Calculated properties

Crystal; Space group; Case; Functional; Remark; Result
tetragonal HfSn₂SiO₈; I4̄m2; neutral vacancy on the silicon sublattice, periodic cell with 48 atoms; r²SCAN; -; "average outward displacement of the defect's nearest neighbors 0.399 angstrom; maximum change in position of a host atom 0.453 angstrom"
L12 zirconium trialuminide; -; neutral zirconium on the aluminum site, supercell of 32 atoms, under aluminum-rich conditions; N12; -; formation energy E_f 2.58 eV
tetragonal MgLuNO; P4/mmm; -; SevenNet-l3i5 (machine-learned potential); -; "elastic tensor component C44 109.6 GPa; Hill-averaged Poisson ratio 0.225; polycrystalline longitudinal sound velocity 6.225 km s⁻¹; transverse wave speed c_T in a polycrystalline solid 3.708 km s⁻¹; Debye temperature (elastic) 533.9 K"
monoclinic ZrPtSe₂Te₂; Cm; sheet, 1 ML; LDA; doubtful: it includes the strain energy of another functional's geometry; formation enthalpy -0.65 eV atom⁻¹
In2BNP2; P3m1; Ge substituting for B, 1 in 4; LDA; doubtful: it includes the strain energy of another functional's geometry; substitution energy E_sub 0.35 eV
orthorhombic BaZnSe₂; Pnma; -; r²SCAN; -; volume per atom 29.6 Å³/atom
tetragonal Ca₂ScPd₃; P4/mmm; (101) facet, 9.6 Å thick film; HSE06; -; electron work function 3.26 eV
TiNbSe; P4/nmm; P substituting for Se, 1 in 8; GFN1-xTB (tight binding); -; near-Fermi-level density of states (DOS, window half-width ≈ 0.4 eV) 2.524 states/eV per atom
cubic Na₃AuIn₂; Fd3̄m; neutral indium on the gold site, 24-atom cell, chemical potentials of the pure elements; GAM; doubtful: it includes the strain energy of another functional's geometry; formation energy E_f 1.02 eV
tetragonal Sr₂MgZn; P4/mmm; (110) facet, 5.5 Å thick film; PET-OMat-S (machine-learned potential); -; surface energy 0.39 J m⁻²
monoclinic Bi₂Sb₂Se₃Te₃; C2/m; neutral bismuth on the selenium site (6-fold site), 30-atom cell, chemical potentials of the pure elements; SevenNet-l3i5 (machine-learned potential); doubtful: it includes the strain energy of another functional's geometry; formation energy E_f 1.31 eV
tetragonal MoNi₂Cu; P4/mmm; -; LDA; -; near-Fermi-level density of states (DOS, window half-width ≈ 0.4 eV) 0.813 states/eV per atom
tetragonal HfTa₃WC₅; I4mm; -; GGA-PBEsol; -; lowest zone-centre optic mode frequency (negative when imaginary) 89.29 1/cm
tetragonal PtNi₅; P4/mmm; (110) facet, 10.9 Å thick film; r²SCAN; -; "nearest-neighbor distance averaged over all atoms 2.415 angstrom; vertical distance between the film's topmost and bottommost nuclei 9.529 angstrom; minimum distance between any two atoms 2.355 angstrom"
BaI4; P-1; -; SevenNet-l3i5 (machine-learned potential); -; "G_VRH 3.39 GPa; Young's modulus (Voigt–Reuss–Hill average) 9.03 GPa; Hill-averaged Poisson ratio 0.334; polycrystalline longitudinal sound velocity 1.818 km s⁻¹; transverse wave speed c_T in a polycrystalline solid 0.907 km s⁻¹; Debye temperature (elastic) 81.16 K"
B1 yttrium(III) nitride; -; gold replacing yttrium, substituted fraction x = 1/16; GGA-PBEsol; -; computed E_LUMO − E_HOMO 0.000 eV
thortveitite-type dicalcium diarsenate; C2/m; (110) facet, 16.6 Å thick film; HSE06; doubtful: the cells may differ in a second way, such as a distortion that only some of them made, so their differences needn't come from the stated change; computed E_g 5.66 eV
trigonal MgCd₂ZnSe₄; P3m1; (112̄0) facet, 8.4 Å thick film; HISS; -; computed E_g 3.19 eV
rhombohedral Ti₂RhNiSb₂; R3m; (112̄0) facet, 6.3 Å thick film; r²SCAN; doubtful: it includes the strain energy of another functional's geometry; surface energy 1.39 J m⁻²
monoclinic Nb₂Mo₂S₇Se; Pm; antimony replacing sulfur (site 2 of 7), substituted fraction x = 1/14; HSE06+D3(BJ); doubtful: this method may have relaxed the cell to another structure than the given one; near-Fermi-level density of states (DOS, window half-width ≈ 0.4 eV) 0.242 states/eV per atom
monoclinic Cu₂Ni₃Sn₂; Cm; (010) facet, 5.8 Å thick film; GGA-PBEsol; -; electron work function 4.37 eV
ScHf2TaC4; P2/m; neutral Sc-on-Ta antisite, 32-atom cell; r²SCAN; -; near-Fermi-level density of states (DOS, window half-width ≈ 0.4 eV) 0.207 states/eV per atom
rhombohedral Pt₄B; R3̄m; (0001) facet, 10.5 Å thick film; r²SCAN; -; "nearest-neighbor distance averaged over all atoms 2.285 angstrom; vertical distance between the film's topmost and bottommost nuclei 8.252 angstrom; minimum distance between any two atoms 2.150 angstrom"
hexagonal Zr₃Pt₂PdZn₃; P6̄2m; (101̄0) facet, 12.4 Å thick film; r2SCAN+SOC; doubtful: it includes the strain energy of another functional's geometry; surface energy 2.11 J m⁻²
Sr2ZnGeN; P21/m; (010) surface, 5.6 Å film; r²SCAN; -; electron work function 2.58 eV
MgCd3Zn2Te6; Cm; -; PET-OMat-S (machine-learned potential); -; bulk modulus B_0 36 GPa
monoclinic Ba₄SnPbBi₅; Pm; -; r²SCAN; -; formation enthalpy -0.79 eV atom⁻¹
cubic Sc₄Ir₃RhPt₄Zn₄; P4̄3m; -; r²SCAN; -; formation enthalpy -0.87 eV atom⁻¹
Cs2ScCl5; P4/mmm; Zr substituting for Sc, 1 in 4; HSE06; -; "computed largest E_g near the Fermi energy 3.688 eV; computed E_LUMO − E_HOMO 1.266 eV; total magnetization of the cell 1 Bohr magnetons; largest local magnetic moment (spin contribution) 0.684 Bohr magnetons"
monoclinic Zr₃Zn₄In₂; C2/m; -; GGA-PBEsol; -; Debye temperature (elastic) 382.4 K
tetragonal Ir₄Co; I4/m; -; GGA-PBEsol; -; volume per atom 13.4 Å³/atom
orthorhombic WSeTe; Pmmn; bismuth replacing selenium, substituted fraction x = 1/8; SCAN+rVV10; doubtful: it includes the strain energy of another functional's geometry; substitution energy E_sub 2.33 eV